We ran PBEsol on Tl2AgSb (Amm2, no. 38) (under 0.5 GPa) and found that its electronic DOS in a window of about ±0.2 eV centered on the Fermi energy is 0.331 states/eV per atom and its avg. Fermi velocity vF is 8.113 10⁵ m/s. When SrNi2Sb2 (I4/mmm, no. 139) is calculated with r2SCAN+SOC, the electronic DOS in a window of about ±0.2 eV centered on the Fermi energy is 0.467 states/eV per atom.